Computed values

Crystal & Symmetry & Case & Theory & Result \\
\hline
silver hydrogen fluoride & P6$_{3}$/mmc & +1.6% (0001) biaxial strain & r2SCAN & energy relative to the unstrained cell 0.407 meV/atom; mean in-plane stress, positive in tension 0.309 GPa \\
GdZn$_{2}$SiGe & P4/mmm & - & PBEsol & lattice constant a 4.009 Å; lattice constant c 11.01 Å; density 7.298 g/cm³; mean distance to the nearest neighbour 2.592 Å \\